Computed values

At the PET-OMat-S (machine-learned potential) level, cubic Fe4Co3NiAl8 (space group Pm-3m, No. 221) shows a formation energy per atom of -0.5 eV per atom.